Calculated properties

LiHgUCl6 (P312) | r2SCAN+rVV10 | hole eff. mass (ab plane): 10 mₑ | m*h,∥c: 9.9 mₑ
Ba2Sc2Sb2P (#139) | r2SCAN+rVV10 | bare Drude plasma energy: 2.02 eV | smallest principal value of unscreened ħω_p: 1.24 eV | energy of the lowest plasmon mode: 10.61 eV | αs (opaque sample): 64 % | luminous transmittance T_lum for a 10 nm thin film: 37 % | spectral extent of optical hyperbolicity: 0.00 eV
Ba3Au8Sn3 (#12) | r²SCAN | NN Au–Sn separation: 2.79 Å | NN Ba–Au separation: 3.18 Å
K2PuI4Br2 (C2/m) | r2SCAN+rVV10 | theoretical lowest direct bandgap: 0.72 eV | theoretical band-gap energy (incl. SOC): 0.80 eV